Computed values

At the HSE03 level, AlGa5PN2As3 [Pm, no. 6] (remark: doubtful: it includes the strain energy of another functional's geometry) shows an enthalpy of mixing ΔH_mix from the Pm end members Ga5AlP3As3 and Ga5AlN3As3 of 68.85 meV/atom.